Calculated properties

interstitially incorporated H close to where an amorphous HfO₂ film meets a single layer of WSe₂, ML WSe₂, d = 0.4 Å from interface 2, coordinated by 1 O for q = +1 and by 2 Hf for q = -1
functional: TASK
remark: one site in one model; one charge is only metastable; its depth differs with its charge; the same calculation in HSE06 missed its lab check
defect level (+1/-1) above the valence band edge of monolayer WSe₂: 1.77 eV